Compound & System & Method & Remark & Result \\
\hline
reaction HCOOH* → CHOH* + O* on Rh(211) precovered with 1.7 hfac per nm² & 1.78 nm² cell, hfac: hexafluoroacetylacetonate & RPBE//rev-vdW-DF2 & the search may have missed a lower arrangement of the layer & forward activation barrier from the adsorbed reactant 1.31 eV; Ea,rev (from separately adsorbed products) 1.17 eV \\
the reaction N2* → 2 N* on Mo(321) & - & r2SCAN+rVV10//rev-vdW-DF2 & the same calculation in rev-vdW-DF2 missed its lab check & forward activation barrier from the adsorbed reactant 0.23 eV; apparent activation barrier, referenced to the gas-phase reactant -1.80 eV \\
Cl transfer from Al(Me-amd)Cl* to the Al/Co-terminated CoAl(110) surface to give Al(Me-amd)* and Cl* & Me-amd: N,N'-dimethylacetamidinate & r2SCAN+rVV10//rev-vdW-DF2 & the same calculation in rev-vdW-DF2 missed its lab check; the slab's lower magnetic state isn't used & forward activation barrier from the adsorbed reactant 0.17 eV \\
reaction CF3C(O)2CHC(CF3)O* → hfac* + O* on Ru(0001) & hfac: hexafluoroacetylacetonate & RPBE//rev-vdW-DF2 & - & forward activation barrier from the adsorbed reactant 0.30 eV \\
reaction Mo((CH3)3CN)(NH3)* → Mo((CH3)3CN)(NH2)* + H* on Mo/N-terminated β-Mo2N(001) & - & rev-vdW-DF2 & this method missed its lab check; the program warned about an electronic state & forward activation barrier from the adsorbed reactant 0.27 eV \\
reaction cyclo[CH2CH2CH2CHCH]* → cyclo[CH2CH2CHCHCH]* + H* on N-terminated ε-TaN(10-11) & - & optB88-vdW//rev-vdW-DF2 & the same calculation in rev-vdW-DF2 missed its lab check & forward activation barrier from the adsorbed reactant 0.67 eV; apparent activation barrier, referenced to the gas-phase reactant -1.34 eV \\
F loss from SiF3I* to give SiF2I* and F* on Si-terminated C49-TiSi2(021) (a axis shortest, b axis longest) & - & optB88-vdW//rev-vdW-DF2 & the same calculation in rev-vdW-DF2 missed its lab check; the path may rise further; only an estimate, as no saddle converged & forward activation barrier from the adsorbed reactant 0.30 eV; apparent activation barrier, referenced to the gas-phase reactant -0.10 eV \\
the reaction Al(CH3)2Cl* → Al(CH3)2* + Cl* on Al-terminated Al3Ta(110) & - & rev-vdW-DF2 & this method missed its lab check; the saddle is mainly another motion than the bond's breaking & forward activation barrier from the adsorbed reactant 0.57 eV; apparent activation barrier, referenced to the gas-phase reactant -0.94 eV \\
SiCl2OH* dissociation to SiCl2* + OH* over the Ru/Si-terminated CsCl-type RuSi(110) slab & - & r2SCAN+rVV10//rev-vdW-DF2 & the same calculation in rev-vdW-DF2 missed its lab check & forward activation barrier from the adsorbed reactant 1.15 eV \\
the reaction Ti(NH)Br* → TiBr* + NH* on N/Ti-terminated TiN(100) & - & optB88-vdW//rev-vdW-DF2 & the same calculation in rev-vdW-DF2 missed its lab check; the saddle has no imaginary mode on a rigid slab & forward activation barrier from the adsorbed reactant 2.55 eV \\
CH3CH2C* dissociation to CH3CHC* and H* on NiSi(010) with mixed Ni/Si termination (indexed with b < a < c) & - & r2SCAN+rVV10//rev-vdW-DF2 & the same calculation in rev-vdW-DF2 missed its lab check & forward activation barrier from the adsorbed reactant 0.55 eV \\
decomposition of chemisorbed or physisorbed HCN to surface-bound CH and N on Al/Rh-terminated RhAl(110) & - & RPBE//rev-vdW-DF2 & - & forward activation barrier from the adsorbed reactant 1.82 eV; apparent activation barrier, referenced to the gas-phase reactant 1.27 eV \\
cyclo[CH2CHCHCHCHCHCHCH]* → cyclo[CCHCH2CHCHCHCHCH]* + H* on Cu(111) & - & RPBE//rev-vdW-DF2 & - & forward activation barrier from the adsorbed reactant 1.61 eV \\
the reaction Si3H8* → SiH3SiH2* + SiH3* on Si-terminated tetragonal MoSi2(112) precovered with 12.1 O per nm² & 1.24 nm² cell & RPBE//rev-vdW-DF2 & the surface itself rearranges; the layer has a lower arrangement that the search missed; may include a further rebuilding of the surface; a lower path, on which other bonds change too, may exist; only an estimate, as no saddle converged; the reactant is unbound in this method, so this means little & forward activation barrier from the adsorbed reactant 1.48 eV \\
elementary step Ir(CH2CHCH2)(CO)2* + * → Ir(CO)2* + CH2CHCH2* on Ir(111) & - & r2SCAN+rVV10//rev-vdW-DF2 & the same calculation in rev-vdW-DF2 missed its lab check & forward activation barrier from the adsorbed reactant 0.92 eV \\